Calculated properties

gas-phase reaction Mn(Me-amd)2 → Mn(Me-amd) + Me-amd, Me-amd: N,N'-dimethylacetamidinato / PBE0-D3(BJ) / r_min(Mn–N), leaving ligand, reactant 2.104 Å / max. Mn-N bond length, leaving ligand in reactant 2.109 Å / Wiberg-Mayer bond order to the leaving group (total) 0.62 / Q_Bader(L), L = leaving ligand, reactant geometry -0.71 e / unrelaxed electronic dissociation energy 397 kJ/mol